{"formula": "rock-salt ZrN", "sg": "Fm-3m", "case": "-1% biaxial strain in the (001) plane", "xc": "DFT-r2SCAN", "average DOS within approximately ±0.2 eV of the Fermi level [states/eV per atom]": 0.322, "⟨vF⟩ [10⁵ m/s]": 10.45, "total energy per atom referenced to zero strain [meV per atom]": 5.011, "half-trace of the in-plane stress tensor (compression negative) [GPa]": -6.568}
{"formula": "AsClTi", "sg": "P3m1", "xc": "PBE+SOC", "remark": "doubtful", "electron effective mass [m_0]": 3.24}